First-principles data

crystal, symmetry, system, theory, COOH adsorption energy from relaxation with a machine-learned potential [eV], HCOO adsorption energy from relaxation with a machine-learned potential [eV], MLFF-predicted E_ad of COOH minus that of HCOO on the MLFF-relaxed structure [eV]
monoclinic Pt3Si, -, (110)-oriented surface, "PET-MAD, on a structure that it relaxed and DFT didn't", -1.38, -1.50, 0.11
cubic RhSi, P213, (100)-oriented surface, "PET-MAD, on a structure that it relaxed and DFT didn't", -1.41, -2.10, 0.69
ordered RhSn0.5Si0.5, Pmmn, (001)-oriented surface, "PET-MAD, on a structure that it relaxed and DFT didn't", -0.78, -1.75, 0.97
PtGaSi, R-3m, (0001)-oriented surface, "PET-MAD, on a structure that it relaxed and DFT didn't", -0.49, -1.44, 0.95